DFT results

otherwise adsorbate-free InN(11-20) surface, reaction NH3(g) + CH3* → NH2* + CH4(g) (exchange with a surface group; the molecule's H atom bonds to the surface group's C atom, and the rest of the molecule stays on the surface) at a surface In atom, neighbouring N site occupied by H, cell area 1.40 nm² by rev-vdW-DF2//r2SCAN+rVV10 (remark: not checked against measurements) -> E_a from the adsorbed state 1.65 eV, relative energy of the transition state (zero = separated reactants) 0.25 eV, reverse reaction barrier relative to the adsorbed product state 0.55 eV
diamond(100)-(2×1), with one H on each dimer atom, after adsorbing 3.0 HF per nm², 1.01 nm² cell by r2SCAN+rVV10 (remark: a rebuilt layer, which a real surface needn't reach; from a provisional projection) -> arithmetic mean of the F-H ICOHP over added F atoms bonded to 1 H -9.21 eV, ⟨ICOBI⟩(F–H), added F, CN_H = 1 0.64
monoclinic HfO2(-111) hydroxylated to 2.3 bridged and 2.3 terminal OH groups/nm², C atom (in C2H6Al; bonded to 3 H and Al) of the adsorbed product of the step O-H* + AlMe3 → O-AlMe2* + CH4, adsorption density 0.76 nm⁻² by PBEsol ΔSCF on r2SCAN+rVV10 geometries (remark: not checked against measurements; the product may have lower forms) -> C 1s XPS chemical shift vs. gas-phase Al(CH3)3 (its C bonded to 3 H and Al) -1.10 eV
ZnO, Na–S defect pair (Na_Zn–S_O), charge 0, spin 1/2, about C3v symmetry, nucleus: O with 3 Zn at 1.91 to 1.94 Å and 1 Na at 2.13 Å, 3.44 Å from the atom with the most spin, mean of 3 alike by HSE06 (remark: this charge is never the stable one) -> local p-channel spin population (PAW-sphere projection) 0.034 electrons
Me-amd adsorbed on Ru(10-15) precovered with 17.7 Si per nm², 1.35 nm² cell, Me-amd: N,N'-dimethylacetamidinate by optB88-vdW//rev-vdW-DF2 (remark: the same calculation in rev-vdW-DF2 missed its lab check on clean surfaces; the surface itself rearranges; the layer rearranges into a lower form than its reference; the layer is metastable) -> formation energy referenced to gas-phase CH4, NH3 and H2 2.22 eV, ΔΔE_ads vs. clean surface (positive = weaker binding) 0.40 eV
non-crystalline In-Zn oxide of metal composition In:Zn = 1:2, O atom (bonded to 1 In and 3 Zn at 1.95 to 2.09 Å), defect-free, melt-quenched sample 4 by r2SCAN (remark: such values missed their lab check; a learned potential made the glass) -> ¹⁷O quadrupole coupling constant (C_Q) 1.00 MHz, EFG asymmetry parameter η 0.29
Si(100)-(2×1) with the dangling bond of every dimer atom saturated by one Cl, C atom (in CH4Al; bonded to 3 H and Al) of reacted AlHMe2 (split into CH4AlCl (with Cl from the slab, on Cl) and CH3 (on Si)), adsorption density 0.85 nm⁻² by PBEsol ΔSCF on r2SCAN+rVV10 geometries (remark: its lab check passed, but had no case like this; other products may be lower) -> BE(C 1s) relative to E_vac of the surface prior to adsorption (single-line experimental calibration) 288.48 eV
gas-phase insertion pathway from RhCl3 + SiHCl to Rh(SiHCl2)Cl2 by transition-state theory with Eckart tunneling on PBE0-D3(BJ)//ωB97X-D3(BJ) (remark: the same calculation in ωB97M-V missed its lab check on rates; in ωB97M-V at 300 °C it's limited by collisions, so only an upper bound; a ground state's spin is unsure; overstated, as the saddle lies below the reactants; may be far slower at low pressure) -> log10 of the high-pressure-limit rate constant (cm³ molecule⁻¹ s⁻¹) at 100 °C -9.5, log10 of the high-pressure-limit rate constant (cm³ molecule⁻¹ s⁻¹) at 200 °C -9.5, log10 of the high-pressure-limit rate constant (cm³ molecule⁻¹ s⁻¹) at 300 °C -9.4, log10 of the high-pressure-limit rate constant (cm³ molecule⁻¹ s⁻¹) at 400 °C -9.4
lone W ad-atom on Mo(211) by transition-state theory on PBEsol with r2SCAN+rVV10's prefactor (remark: the same calculation in r2SCAN+rVV10 missed its lab check on barriers; the adatom is metastable, as it's lower once it enters or rearranges the surface) -> k_hop per path along the easiest direction (T = 25 °C) 12 s⁻¹, k_hop per path along the easiest direction (T = 100 °C) 2100 s⁻¹, k_hop per path along the easiest direction (T = 250 °C) 800000 s⁻¹, k_hop per path along the easiest direction (T = 400 °C) 2.1e+07 s⁻¹
β-Ga2O3 [C2/m], Si on O's site, threefold (two tetrahedral Ga neighbors) O site, neutral, Si relaxed off the site, 1e20 defects/cm³ by HSE06 (partly with r2SCAN force constants) + T-matrix and Boltzmann transport (remark: the same calculation in r2SCAN missed its lab check; the longest shear waves are probably too slow) -> average defect scattering rate of 1 THz phonons from mass contrast alone 0.0022 ns⁻¹
the transition state of the gas-phase protolysis WH2Cp2 + HN(CH3)2 → WH(N(CH3)2)Cp2 + H2, singlet path by ωB97X-D3(BJ) -> imaginary frequency magnitude 609 1/cm, net charge of the first reactant fragment from Hirshfeld population analysis -0.08 e
HfSiO4 [I41/amd], Sb on Hf's site, net spin 0 μB at charge +1 and 1 μB at charge 0 by DD-r2SCAN (remark: one charge is never the lowest (negative U); such values missed their lab check) -> photon energy of vertical emission on electron capture at charge +1, if radiative 2.96 eV, vertical defect-to-conduction-band transition energy, initial charge 0 5.85 eV, vertical luminescence energy for valence-band hole capture, initial defect charge 0 2.73 eV, Franck-Condon photoionization energy for hole release from charge +1 5.62 eV
hexagonal La2O3 [P-3m1], Hf on La's site next to Sr on La's site, in its lowest form at each charge by DD-r2SCAN (remark: unreliable, as a carrier is only weakly bound; depends on the cell's size; not checked against measurements) -> minimum eigenvalue of the elastic dipole tensor P(q = -2), electron chemical potential at the VBM (positive for a defect that expands the host) 2.6 eV, second-largest principal value of the elastic dipole tensor P_ij at q = -2 with the Fermi level at the valence band edge (positive sign for expansion) 3.5 eV, maximum principal elastic dipole, charge -2, E_F − E_VBM = 0 (positive for expansion) 4.6 eV
HF-modified α-Al2O3(1-102) (8.2 molecules/nm² adsorbed on the bare surface), 1.22 nm² supercell by HSE06//r2SCAN+rVV10 -> change in the vacuum level from the unmodified surface, with potentials aligned deep in the slab 2.64 eV
gas-phase dissociative electron attachment e⁻ + NbO(OH)(OiPr)2 → Nb(OH)(OiPr)2 + O⁻ by PBE0-D3(BJ)//ωB97X-D3(BJ) (remark: not checked against measurements; a ground state's spin is unsure) -> 0 K thermochemical threshold energy 6.37 eV
non-crystalline In-Ga oxide of metal composition In:Ga = 2:1, In atom (bonded to 6 O; 3.77 Å from the defect) at an O vacancy (charge +2; the missing O was bonded to 1 In and 2 Ga; nearest metals Ga at 2.1 Å, Ga at 2.2 Å, In at 2.3 Å, Ga at 3.2 Å and In at 3.5 Å) by r2SCAN (remark: not checked against measurements; a learned potential made the glass; without the cell's charged background, about 0.2 eV higher per unit of positive charge; with the core hole its sign may differ) -> initial-state In 1s core-level shift (CLS) from the mean In binding energy in the defect-free film 0.07 eV, initial-state In 1s core-level shift (CLS) from the same atom's binding energy in the pristine structure 0.36 eV
4H-SiC [P63mc], Ga on Si's site next to O on C's site, in its lowest form at each charge by DD-r2SCAN (remark: not checked against measurements) -> relaxation volume of the defect with charge +1, electron chemical potential at the VBM 2.1 Å^3, relaxation volume for q = +1, E_F at the CBM 2.6 Å^3, dE_f/dε_∥ ((001) biaxial strain, tension positive, charge state +1, E_F = E_VBM) -82 meV/%, dE^f/dε under [100] uniaxial tension, charge state +1, E_F = E_V -33 meV/%
substitutional F at the O site in low-density amorphous InGaZnO4 (ρ = 5.24 g/cm³), O site originally coordinated by two Ga at 1.82 and 1.89 Å and one Zn at 2.03 Å by HSE06 (remark: a learned potential made the glass; not checked against measurements; one site in one model) -> Fermi level, counted upwards from the conduction band minimum, at which the ion takes two electrons and parts into a neutral O vacancy and a distant ion (charge +1) 0.62 eV
vacant Ga site near the interface of Al2O3 on a GaAs(001) substrate with Ga termination, 6.1 Å into the GaAs from interface 1, the upper cation-terminated (001) face of GaAs against Al2O3, at a site bonded to 4 As, Fermi level at the VBM of GaAs, against α-Ga by r2SCAN (remark: one site in one model; the defect moves or rebonds away from this site; not converged with the cell's size; not checked against measurements) -> formation energy, charge state +1 3.30 eV
nitrogen-doped t-HfO2 (P42/nmc), anion-site dopant fraction 3.12%, compensating oxygen-vacancy fraction 1.56% of O sites, pseudomorphic to the polar phase's (111) plane biaxially strained by 0%, adopting its own minimum-energy orientation, Hf32O61N2 cell by HSE06 on r2SCAN+rVV10 geometries (remark: the same calculation in r2SCAN+rVV10 missed its lab check; the tetragonal cell is distorted, and is tetragonal only on average) -> relative energy (polar Pca2_1 film = 0) 51.1 meV per formula unit
anatase TiO2, N on the O site, net spin moment: 1 μB for charge +2, 0 μB for charge +1, metastable defect configuration for charge +1 by DD-r2SCAN (remark: one charge is never the lowest (negative U); it has rearranged away from the named sites) -> charge-state transition level (2+/+) referenced to the VBM 3.05 eV, charge-state transition level (2+/+) under the CBM 0.92 eV
Ge(110) surface with each topmost Ge atom bonded to one F atom, etch step (*Ge)GeF3 + HF(g) → *GeH + GeF4(g) (HF breaking the last Ge-Ge back bond; once the site has reacted with 2 F2), cell area 1.36 nm² by r2SCAN+rVV10 -> dipole change Δμ per cell along the outward surface normal (TS minus starting surface) -0.02 e Å, Hirshfeld charge of the reacting F in the TS -0.09 e, Hirshfeld charge of the reacting H in the TS 0.04 e
hexacoordinate site on the (100) face of ScF3, ligand transfer F* + TiCl4 → Cl* + TiFCl3, which hands Cl to a top Sc atom (originally bonded to 6 F), 1.62 nm² supercell by transition-state theory on HSE06-D3(BJ)//r2SCAN+rVV10 (remark: r2SCAN+rVV10 missed its lab check on barriers; a higher saddle may lie on the way; a lower path may exist; the products lie above the transition state) -> log10 of the first-order rate constant in s⁻¹ for reaction of the adsorbed reactant at 150 °C 4.5, log10 of the first-order rate constant in s⁻¹ for reaction of the adsorbed reactant at 250 °C 6.2, log10 of the first-order rate constant in s⁻¹ for reaction of the adsorbed reactant at 350 °C 7.4
dissociation of adsorbed OCFO into adsorbed CFO and O on Cu(111) by rev-vdW-DF2 (remark: this method missed its lab check) -> forward barrier E_a,fwd, referenced to the adsorbed reactant 1.93 eV